Formula & Theory & Remark & E$_m$(Sc_Ru–V_Ru) along [1$\bar{2}$10] [eV] & E$_m$(Sc_Ru–V_Ru) along [10$\bar{1}$$\bar{2}$] [eV] \\
\hline
Sc diffusion along the (10-11)[1-210] symmetric tilt grain boundary in hcp Ru & DFT (r2SCAN) & this method missed its lab check & 2.08 & 2.93 \\